Computed values

PBE0-D3(BJ)/SMD//B3LYP-D4 gives the cleavage of the Al–O bond by aqueous OH⁻ in the Al(OH)2(H2O)-OAl(OH)2(H2O) cluster model of Al2O3 (hydrolysis reaction, 3 additional explicit waters, etchant concentration 1 mol/L) (remark: this method missed its lab check; the metal has fewer neighbors than in many solids, so may react far more easily than its film; the metal may hold too few waters; ωB97M-V's barriers on metals are below measured ones; forms with a further bridge, which can be much lower, were left out) a Gibbs energy of activation at 25 °C taken as the largest increase from the reactants or any preceding minimum of 30.9 kJ mol⁻¹ and a log10 of the per-bond transition state theory rate in s⁻¹ at 25 °C in 1 M etchant of 7.4. rev-vdW-DF2 predicts that the band of the bend of OH bonded to three In (the higher in wavenumber of 2 such; 3 modes per cell) at the reacting site before the step O-H* + HfCl4 → O-HfCl3* + HCl on hydroxylated (111) surface of bixbyite In2O3 with a bridging OH density of 3.4 nm⁻² (1.8 nm² surface cell) (remark: not checked against measurements) has an IR intensity per cell with the field normal to the surface of 0.4 km/mol. DFT (r2SCAN) gives the point defect H_i in α-quartz O2Si (in the energetically most favorable arrangement on its migration route) (remark: not checked against measurements) a relaxation volume in charge state +1 with the Fermi level at the valence band maximum of -0.9 Å3 and a ΔV_rel (q = +1, EF = EC) of 14.0 Å3. B2GP-PLYP-D3(BJ)//ωB97X-D3(BJ) gives the Sr⁺ + OH + 2e⁻ product channel in the electron ionization of gas-phase Sr(OH) (remark: not checked against measurements) an Eth (thermochemical, 0 K) of 9.70 eV.